Within RPBE//rev-vdW-DF2, the reaction Al(C2H5)2(hfac)* → Al(C2H5)2* + hfac* on Al/Cu-terminated θ-CuAl2(101) (hfac: hexafluoroacetylacetonate) (remark: this method puts whole depositions too far uphill; the surface itself rearranges) is found to have a Δ$_{r}$E for separately adsorbed species of 0.71 eV.
the product complex of the gas-phase abstraction Co(tmeda)Cl2 + NH2 → Co(CH3N(CH2)CH2CH2N(CH3)CH3)Cl2 + NH3 (triplet; tmeda: tetramethylethylenediamine) was studied in ωB97M-V//ωB97X-D3(BJ) (remark: not checked against measurements; spin-contaminated), where its relative enthalpy at 298 K (vs. separated reactants) equals -127.1 kJ/mol.